compound, case, functional, Hirshfeld charge of the molybdenum atom [e], least positive chlorine partial atomic charge (Hirshfeld) [e], most positive Cl net atomic charge by Hirshfeld partitioning [e], summed Hirshfeld atomic charges of the diisopropylamido ligand [e], Hirshfeld spin population on the Mo atom, minimum Hirshfeld atomic spin population ρs(Cl)
gaseous MoCl5(NiPr2)⁻, "doublet, anion of: pentachloro(diisopropylamido)molybdenum", ωB97X-D3(BJ), 0.64, -0.39, -0.27, -0.19, 1.01, 0.03